First-principles data

triclinic As3 Sb1 Se6 in P-1 | an optimally tuned hybrid (PBE-based) | tuned share of exact exchange at short range: 24.9 % | spread of the Wannier function that it's tuned on: 2.96 Å²
Ga1 N1 | an optimally tuned hybrid (PBE-based) | tuned share of exact exchange at short range: 22.1 % | spread of the Wannier function that it's tuned on: 1.88 Å²
tetragonal Ag2 Ge1 Mg1 Te4 in I-4 | an optimally tuned hybrid (PBE-based) | tuned share of exact exchange at short range: 32.1 % | spread of the Wannier function that it's tuned on: 3.21 Å²
rhombohedral Ag1 Bi1 P2 Se6 in R-3 | an optimally tuned hybrid (PBE-based) | tuned share of exact exchange at short range: 28.3 % | spread of the Wannier function that it's tuned on: 2.49 Å²
tetragonal Hg1 Rb2 Sn1 Te4 in I-42m | an optimally tuned hybrid (PBE-based) | tuned share of exact exchange at short range: 31.6 % | spread of the Wannier function that it's tuned on: 3.11 Å²
orthorhombic Ag2 Bi1 O3 in Pnn2 | an optimally tuned hybrid (PBE-based) | tuned share of exact exchange at short range: 14.8 % | spread of the Wannier function that it's tuned on: 1.20 Å²
monoclinic S1 Se1 Si1 in P21/c | an optimally tuned hybrid (PBE-based) | tuned share of exact exchange at short range: 35.9 % | spread of the Wannier function that it's tuned on: 2.25 Å²
rhombohedral Ge1 O4 Zn2 in R-3 | an optimally tuned hybrid (PBE-based) | tuned share of exact exchange at short range: 29.4 % | spread of the Wannier function that it's tuned on: 0.86 Å²
orthorhombic In1 P3 Sr3 in Pnma | an optimally tuned hybrid (PBE-based) | tuned share of exact exchange at short range: 25.0 % | spread of the Wannier function that it's tuned on: 3.28 Å²
triclinic Bi7 O18 Ta3 in P1 | an optimally tuned hybrid (PBE-based) | tuned share of exact exchange at short range: 17.2 % | spread of the Wannier function that it's tuned on: 1.76 Å²
rhombohedral Ba2 O6 Sr1 Te1 in R-3 | an optimally tuned hybrid (PBE-based) | tuned share of exact exchange at short range: 25.4 % | spread of the Wannier function that it's tuned on: 1.77 Å²
rhombohedral O14 Sn1 Ti3 Y4 in R-3m | an optimally tuned hybrid (PBE-based) | tuned share of exact exchange at short range: 22.7 % | spread of the Wannier function that it's tuned on: 1.24 Å²
cubic La2 O7 Zr2 in Fd-3m | an optimally tuned hybrid (PBE-based) | tuned share of exact exchange at short range: 24.9 % | spread of the Wannier function that it's tuned on: 1.34 Å²
tetragonal Al1 Cs1 Te2 in I4/mcm | an optimally tuned hybrid (PBE-based) | tuned share of exact exchange at short range: 38.9 % | spread of the Wannier function that it's tuned on: 3.36 Å²
monoclinic O7 Se2 Th1 in P21/c | an optimally tuned hybrid (PBE-based) | tuned share of exact exchange at short range: 28.4 % | spread of the Wannier function that it's tuned on: 1.95 Å²
SrHf(BO3)2 in R-3 | an optimally tuned hybrid (PBE-based) | tuned share of exact exchange at short range: 32.8 % | spread of the Wannier function that it's tuned on: 0.93 Å²
Mg2SeS in P-4m2 | an optimally tuned hybrid (PBE-based) | tuned share of exact exchange at short range: 43.4 % | spread of the Wannier function that it's tuned on: 2.14 Å²
KGeIO6 in P312 | an optimally tuned hybrid (PBE-based) | tuned share of exact exchange at short range: 29.3 % | spread of the Wannier function that it's tuned on: 2.66 Å²
monoclinic Ca1 Ga2 O4 in P21/c | an optimally tuned hybrid (PBE-based) | tuned share of exact exchange at short range: 28.9 % | spread of the Wannier function that it's tuned on: 1.04 Å²
orthorhombic Ag1 Cs2 Nb1 S4 in Fddd | an optimally tuned hybrid (PBE-based) | tuned share of exact exchange at short range: 26.5 % | spread of the Wannier function that it's tuned on: 2.55 Å²
tetragonal Cu1 In2 Li1 Te4 in I-4 | an optimally tuned hybrid (PBE-based) | tuned share of exact exchange at short range: 32.5 % | spread of the Wannier function that it's tuned on: 3.11 Å²
BaGe2P2 in P42mc | an optimally tuned hybrid (PBE-based) | tuned share of exact exchange at short range: 18.0 % | spread of the Wannier function that it's tuned on: 4.13 Å²
monoclinic Cu2 Hf1 Se3 in C2/m | an optimally tuned hybrid (PBE-based) | tuned share of exact exchange at short range: 31.0 % | spread of the Wannier function that it's tuned on: 2.51 Å²
cubic B1 C4 Cu1 N4 in P-43m | an optimally tuned hybrid (PBE-based) | tuned share of exact exchange at short range: 24.9 % | spread of the Wannier function that it's tuned on: 1.68 Å²